Simulation summary

| formula | functional | result |
|---|---|---|
| Fm-3m LaSb(100) on Fm-3m Cu(110), fit 4 | r²SCAN+rVV10 | W$_{sep}$ 1.73 J/m^2; minimum atom–atom distance between film and substrate 2.50 Å; ΔΦ (LaSb relative to Cu) -0.688 eV |
| LiI(110) [Fm$\bar{3}$m] grown on Lu$_{2}$O$_{3}$(110) [Ia$\bar{3}$] | r²SCAN+rVV10 | W$_{sep}$ 0.855 J/m^2; minimum atom–atom distance between film and substrate 1.79 Å; interface dipole potential step ΔV 1.26 eV |